Calculated properties

Task: estimate the DFT (LDA) result for Ca4GaP in P4/mmm, tetragonal.
Answer: density of states within about 0.4 eV of the Fermi energy 0.510 states/eV per atom, G_VRH 20.18 GPa, modulus of elasticity (Hill average) 51.46 GPa, single-crystal elastic constant C11 60.65 GPa, single-crystal elastic constant C12 40.13 GPa and single-crystal elastic constant C13 14.42 GPa

Task: estimate the DFT (PBEsol) result for a gallium-for-tin substitution (Ga_Sn) (site 3 of 3) in MgLa2Pt3Sn4 in C222, orthorhombic (1-in-12 replacement).
Answer: density of states within about 0.4 eV of the Fermi energy 0.449 states/eV per atom

Q: What does DFT (r2SCAN) give for Cd substituting for Si in C54 TiSi2 in Fddd (6.25% Cd)?
A: The density of states within about 0.4 eV of the Fermi energy is 0.420 states/eV per atom.

Task: estimate the hybrid DFT (HSE06) result for a tin-for-bismuth substitution (Sn_Bi) in Sr4BiP2 in I-42d, tetragonal (x_Sn = 12.5%).
Answer: density of states within about 0.4 eV of the Fermi energy 0.558 states/eV per atom

Task: estimate the r2SCAN+rVV10 result for a neutral Pd vacancy (site 3 of 3) in Sr2Pd4GeAs3 in P-4m2 (30-atom cell).
Answer: density of states within about 0.4 eV of the Fermi energy 0.488 states/eV per atom

Q: What does vdW-DF-C09 give for RhAuCu14 in Amm2, orthorhombic?
A: The density of states within about 0.4 eV of the Fermi energy is 0.383 states/eV per atom.

Q: What does DFT (r2SCAN) give for a chromium-for-vanadium substitution (Cr_V) in Nb7V in I4/mmm, tetragonal (1-in-4 replacement)?
A: The density of states within about 0.4 eV of the Fermi energy is 1.384 states/eV per atom.

Task: estimate the optB88-vdW result for a neutral Ni vacancy (next to 5 Al, 3 Hf and 6 Ni) in HfNi4Al3 in R-3m (32-atom cell).
Answer: density of states within about 0.4 eV of the Fermi energy 0.512 states/eV per atom

Q: What does hybrid DFT (HSE06) give for a neutral native zinc interstitial (Zn_i) in Y3Zn in P4/mmm, tetragonal (cell size N_atoms = 32)?
A: The density of states within about 0.4 eV of the Fermi energy is 0.945 states/eV per atom.

Q: What does hybrid DFT (HSE06) give for Pt substituting for Si in Ni3Si in Pm-3m (1 in 8)?
A: The density of states within about 0.4 eV of the Fermi energy is 0.578 states/eV per atom.

Task: estimate the hybrid DFT (HSE06) result for Cd substituting for Mg (site 2 of 3) in BaCa2Mg9 in C2/m (1 in 27).
Answer: density of states within about 0.4 eV of the Fermi energy 0.518 states/eV per atom

Q: What does DFT (r2SCAN) give for a boron-for-carbon substitution (B_C) in U2RuC2 in I4/mmm, tetragonal (1-in-10 replacement)?
A: The density of states within about 0.4 eV of the Fermi energy is 0.941 states/eV per atom, the spin polarisation near the Fermi level is 54.15 %, the net μ_spin per cell is 8.622 μB and the maximum site-projected spin moment is 1.048 μB.

Task: estimate the MVS result for a neutral Al vacancy in Ag6Al in R-3 (28-atom cell).
Answer: density of states within about 0.4 eV of the Fermi energy 0.277 states/eV per atom

Q: What does DFT (PBEsol) give for a neutral native aluminum interstitial (Al_i) in La2CuAl3 in P63/mmc, hexagonal (cell size N_atoms = 36)?
A: The density of states within about 0.4 eV of the Fermi energy is 0.535 states/eV per atom.

Task: estimate the r2SCAN+SOC result for a chlorine-for-carbon substitution (Cl_C) in Ti2W4CN5 in P3m1, trigonal (1-in-4 replacement) (remark: doubtful: the cell may not be fully relaxed).
Answer: density of states within about 0.4 eV of the Fermi energy 0.333 states/eV per atom

Q: What does OFR2 give for BaHg2 in Imma, orthorhombic?
A: The density of states within about 0.4 eV of the Fermi energy is 0.735 states/eV per atom.

Task: estimate the hybrid DFT (HSE06) result for a neutral Au vacancy (site 4 of 4) in Au4AgCu2Sn5 in P3m1 (36-atom cell).
Answer: density of states within about 0.4 eV of the Fermi energy 0.323 states/eV per atom

Task: estimate the hybrid DFT (HSE06) result for a germanium-for-bismuth substitution (Ge_Bi) (site 1 of 2) in La4Bi3Te in I4/mmm, tetragonal (1-in-12 replacement).
Answer: density of states within about 0.4 eV of the Fermi energy 0.238 states/eV per atom

Task: estimate the r2SCAN+SOC result for a lead-for-indium substitution (Pb_In) (site 1 of 5) in In5AlN4As2 in P3m1, trigonal (1-in-15 replacement).
Answer: density of states within about 0.4 eV of the Fermi energy 0.134 states/eV per atom

Q: What does DFT (PBEsol) give for a scandium-for-hafnium substitution (Sc_Hf) (15-fold site) in Hf5Si3 in P63/mcm, hexagonal (x_Sc = 5%)?
A: The density of states within about 0.4 eV of the Fermi energy is 0.471 states/eV per atom.

Q: What does HISS give for PbO2 in Pnma, orthorhombic (remark: doubtful: the average over energy may be far from the value at the Fermi level itself, and can even change the other way)?
A: The density of states within about 0.4 eV of the Fermi energy is 0.002 states/eV per atom.

Task: estimate the vdW-DF-C09 result for an iron-for-bismuth substitution (Fe_Bi) in Sr3BiO6 in R-3, rhombohedral (1-in-4 replacement).
Answer: density of states within about 0.4 eV of the Fermi energy 0.937 states/eV per atom, spin polarisation near the Fermi level 6.29 %, net μ_spin per cell 2.114 μB and maximum site-projected spin moment 2.324 μB

Task: estimate the BLYP result for an arsenic-for-tin substitution (As_Sn) (site 2 of 2) in SnSi3 in P3m1, trigonal (1-in-8 replacement).
Answer: density of states within about 0.4 eV of the Fermi energy 0.162 states/eV per atom

Q: What does DFT (r2SCAN) give for Li substituting for Ga (site 2 of 2) in Ag12Ga3Sn in P4/mmm (1 in 6) (remark: doubtful: the k-mesh, or the interpolation on it, may be too coarse)?
A: The density of states within about 0.4 eV of the Fermi energy is 0.322 states/eV per atom.